Computed values

NbP (Fm-3m, No. 225) by PW91 (remark: doubtful: it includes the strain energy of another functional's geometry) => energy relative to the I41md structure 377.4 meV/atom